CH3NH2 adsorbed on Mo(111) by rev-vdW-DF2 => d(N_ads–Mo_surf), shortest 2.28 angstrom, internal C-H bond length of the adsorbate 1.10 angstrom, internal C-N bond length of the adsorbate 1.48 angstrom, internal N-H bond length of the adsorbate 1.03 angstrom